| compound | symmetry | system | method | remark | result | measured |
|---|---|---|---|---|---|---|
| Fe3Ni2 | R-3m | - | r²SCAN | - | modulus of rigidity 60 GPa; E-modulus 163 GPa | Fe0.60Ni0.40 (alloy, Fm-3m): shear modulus = 72 GPa (paramagnetic-state modulus) |
| NiS3O9 | Cc, No. 9 | - | r2SCAN+U | - | V/N 13.9 Å³/atom | - |
| D03-ordered triiron aluminide | - | u: 2.5, j: 0.1, double counting: fixed, bands: r2scan, kelvin: 600 | r2SCAN+DMFT at 600 K with U = 2.5 eV, J = 0.1 eV and a fixed double counting, paramagnetic, with an assumed rate for phonons | with mostly assumed scattering | DMFT resistivity in the paramagnetic state at 600 K 146 μΩ·cm; DMFT thermopower in the paramagnetic state at 600 K 10.9 μV/K | - |
| wurtz-kesterite copper zinc silicon sulfide | - | - | r²SCAN | - | crystal density 4.04 g/cm^3; E_compound − E_competing phases -17 meV/atom; cohesive energy (E_coh) 3.90 eV per atom | Cu2ZnSiS4 (orthorhombic, Pmn21): density = 3.964 g/cm³ (calculated from X-ray cell) |